Formula & Symmetry & System & Theory & Remark & Result & measured \\
\hline
LiMnAs & P4/nmm & Cu substituting for Li, 1 in 8 & PBEsol & - & density of states within about 0.4 eV of the Fermi level 0.244 states/eV per atom; net spin moment of the cell 0.000 μB; largest spin moment on one atom 3.342 μB & - \\
elpasolite-type Cs$_{2}$AgInF$_{6}$ & - & (1 1 0) facet, 6.4 Å thick & PBE+D3 & - & calculated smallest direct gap 2.717 eV & - \\
ZrAl & No. 123 & - & PBEsol & - & density 5.221 g/cm³; mean distance to the nearest neighbour 2.970 Å; mean distance from Zr to its 12 nearest neighbours 2.985 Å; mean distance from Al to its 12 nearest neighbours 2.985 Å & ZrAl (Cmcm): density = 5.022 g/cm³ (X-ray density) \\
Hf2ZrSnS8 & P2/m & Bi substituting for Hf (site 2 of 2), 1 in 4 & PBE+D3(BJ) & - & lattice constant a 6.403 Å; lattice constant b 3.667 Å; lattice constant c 11.46 Å; mean distance from the doped site to its 6 nearest neighbours 2.695 Å; change in volume per atom 2.176 % & - \\
WC-type NbN & P-6m2 & (11-20) surface, 7.4 Å film & r2SCAN & - & density of states within about 0.2 eV of the Fermi level 0.507 states/eV per atom & - \\
half-Heusler MgCuBi & - & - & PBEsol & - & lattice constant a 6.335 Å; density 7.756 g/cm³; mean distance to the nearest neighbour 2.743 Å; shortest distance between two atoms 2.743 Å & a = 6.26 Å \\
MoC & No. 194 & (10$\bar{1}$0) facet, 10.1 Å thick & PBE & - & calculated band gap 0.00 eV & bulk MoC (NaCl type, Fm-3m): band gap = 0 eV (a metal, no gap) \\
Zn$_{2}$SiGeAs$_{4}$ & No. 82 & Al atom occupying a Si lattice site, 1/4 substitution & PET-OMat-S (machine-learned potential) & - & substitution energy -0.44 eV & - \\
TaNbN2 & Pmm2 & C substituting for N (next to 4 Nb and 2 Ta), 12.5% C & SCAN & doubtful & density of states within about 0.4 eV of the Fermi level 0.225 states/eV per atom & - \\
W$_{2}$MoC$_{3}$ & No. 187 & P atom occupying a C lattice site (next to 6 W), 1/12 substitution & PBE & - & substitution energy 0.99 eV & - \\
GaTe & - & Sb atom occupying a Te lattice site in a sheet, 1/18 substitution & r2SCAN & - & ionization energy 5.43 eV & - \\
Ge$_{2}$Si$_{3}$C$_{3}$Sn$_{2}$ & No. 160 & Bi atom occupying a Sn lattice site (3-fold site), 1/8 substitution & PBE & - & lattice constant a 3.648 Å; lattice constant c 45.40 Å; mean distance from the doped site to its 3 nearest neighbours 2.357 Å; change in volume per atom 1.570 % & - \\